## freestanding (101)-oriented HfO2 thin film 8 cation layers thick, cut from the ferroelectric orthorhombic Pca2_1 phase, polar c axis, bare surfaces
one-shot HSE06 on r2SCAN+rVV10 orbitals and geometries results
remark: not checked against measurements; includes the effect of the field from its faces' net charge; it may have no barrier to the lower form; only metastable
surface excess energy per unit area relative to the parent crystal, averaged over both sides: 1.931 J m⁻²
ΔE vs. bulk monoclinic (P21/c): 620.2 meV per cation

## a free-standing (001) film of 2 cation layers cut from polar orthorhombic (Pca21) Hf0.5Zr0.5O2, polar axis c, Hf and Zr in alternate planes, with 2 × (O replaced by 2 F) on each face per 26 Å² cell, faces named by its polarization as cut
LDA on r2SCAN+rVV10 geometries results
remark: not checked against measurements; the film left that phase as it relaxed, and what it became depends on the search
excess energy normalised to surface area, averaged over both sides, taking the crystal and free HF and H2O at 0 K as zero: -1.508 J m⁻²
energy above the monoclinic bulk (space group P21/c), with HF and H2O referenced to the free molecules at 0 K: -1200.2 meV per cation
E_vac(P+ face) − E_vac(P− face): 0.00 eV

## a free-standing (111) film of 2 cation layers cut from polar orthorhombic (Pca21) ZrO2, polar axis c, in-plane lattice relaxed, with areas as cut, bare, faces named by its polarization as cut
r2SCAN+rVV10 results
remark: not checked against measurements; the film left that phase as it relaxed, and what it became depends on the search
surface excess energy per unit area relative to the parent crystal, averaged over both sides: 1.084 J m⁻²
ΔE vs. bulk monoclinic (P21/c): 808.8 meV per cation
E_vac(P+ face) − E_vac(P− face): -0.35 eV